{"compound": "bilayer of MoSiGeN4 (N-Si-N-Mo-N-Ge-N from the bottom) in AbBcBbA CaAbAaC stacking", "system": "stacking listed bottom to top, anions in uppercase", "method": "LDA", "remark": "not checked against measurements", "stacking energy relative to AbBcBbA BcCaCcB [meV per unit cell]": -6.39, "interlayer spacing d (between the facing atomic planes) [Å]": 2.887, "electrostatic potential jump from the vacuum below to the vacuum above [mV]": -1200.8, "interlayer shear mode of rigid layers [cm⁻¹]": 17.9, "layer-breathing mode (LBM) frequency for rigid layers [cm⁻¹]": 26.7}
{"compound": "a bilayer of WSiGeN4 (N-Si-N-W-N-Ge-N from the bottom) on WSiGeN4 (N-Ge-N-W-N-Si-N from the bottom) with its upper layer shifted 5/12 of the cell's long diagonal from AbBcBbA AbBcBbA stacking", "system": "sites lettered from the bottom, anions in capitals, AbBcBbA BcCaCcB is at 1/3", "method": "r2SCAN+rVV10", "remark": "not checked against measurements", "stacking energy relative to AbBcBbA BcCaCcB [meV per unit cell]": 8.08, "interlayer spacing d (between the facing atomic planes) [Å]": 3.025, "electrostatic potential jump from the vacuum below to the vacuum above [mV]": 108.7}